With r2SCAN+rVV10, we obtain for a gain peak (mostly the symmetric Ge-H stretch of GeH3 bonded to Ge) in the infrared difference spectrum (after less before, reacting groups only, field normal to the surface, 20 cm-1 line width) of the step GeH4(g) → GeH3* + H* (at neighbouring atoms of two dimers in one row (bare Si and bare Ge)) on clean Si(001)-2×1 (2.4 nm² cell) (remark: not checked against measurements; this method's intensities are noisy on Si and Ge, and weak ones by twofold or more; the product may have lower forms) an IR intensity gain per cell, expressed as a single line of equal peak height of 37 km/mol. Calculations on a gain peak (mostly the antisymmetric deformation of CH3 bonded to O) in the infrared difference spectrum (after less before, reacting groups only, field normal to the surface, 20 cm-1 line width) of the step O-H* + Hf(OMe)4 → O-Hf(OMe)3* + MeOH on (0001)-oriented α-Al2O3 with a hydroxylated surface (15.3 bridging OH sites/nm²) (1.4 nm² cell) with r2SCAN+rVV10 (remark: not checked against measurements; the product may have lower forms) yield an IR intensity gain per cell, expressed as a single line of equal peak height of 5.2 km/mol. With r2SCAN+rVV10, we obtain for a gain peak (mostly the O-H stretch of weakly hydrogen-bonded OH bonded to Si; the higher in wavenumber of 2 such) in the infrared difference spectrum (after less before, reacting groups only, field normal to the surface, 20 cm-1 line width) of the step O-H* + HfCl4 → O-HfCl3* + HCl on α-cristobalite SiO2(101) slab bearing 4.9 single silanols (≡Si-OH) per square nanometer of surface (1.6 nm² cell) (remark: not checked against measurements; the product may have lower forms) an IR intensity gain per cell, expressed as a single line of equal peak height of 70 km/mol. Calculations on a gain peak (mostly the C-O stretch of CO bonded to Mo; the lower in wavenumber of 2 such) in the infrared difference spectrum (after less before, reacting groups only, field normal to the surface, 20 cm-1 line width) of the step Mo(CO)6 → Mo(CO)5* + CO on β-Si3N4(0001) with 6.0 NH2/nm² and 6.0 NH/nm² (1.5 nm² cell) with r2SCAN+rVV10 (remark: not checked against measurements; the product may have lower forms) yield an IR intensity gain per cell, expressed as a single line of equal peak height of 620 km/mol. With r2SCAN+rVV10, we obtain for a gain peak (mostly the C-H stretch of CH2 bonded to C and N; the higher in wavenumber of 2 such) in the infrared difference spectrum (after less before, reacting groups only, field normal to the surface, 20 cm-1 line width) of the step N-H* + Hf(NEtMe)4 → N-Hf(NEtMe)3* + HNEtMe on NH2/H-terminated AlN(10-10) (one NH2 on each surface Al, one H on each surface N) (0.9 nm² cell) (remark: not checked against measurements; noisy force constants; the product may have lower forms) an IR intensity gain per cell, expressed as a single line of equal peak height of 19 km/mol. With r2SCAN+rVV10, we obtain for a gain peak (mostly the antisymmetric C-H stretch of CH3 bonded to N; the lower in wavenumber of 2 such) in the infrared difference spectrum (after less before, reacting groups only, field normal to the surface, 20 cm-1 line width) of the step Ge-H* + Hf(NMe2)4 → Ge-Hf(NMe2)3* + HNMe2 on Ge(100)-(2×1), with one H on each dimer atom (1.3 nm² cell) (remark: not checked against measurements; this method's intensities are noisy on Si and Ge, and weak ones by twofold or more; the product may have lower forms) an IR intensity gain per cell, expressed as a single line of equal peak height of 100 km/mol.